optB88-vdW run on rhombohedral Fe2Ni5 (space group R-3m), point defect Au_Ni (next to 12 Ni), 20% Au substitution finished: density of states within about 0.4 eV of the Fermi level = 1.167 states/eV per atom, spin polarisation near the Fermi level = -50.24 %, net spin moment of the cell = 7.5 μB, largest spin moment on one atom = 2.573 μB
LDA run on tetragonal PtNi3CuAl3 (space group P4mm) finished: density of states within about 0.4 eV of the Fermi level = 0.420 states/eV per atom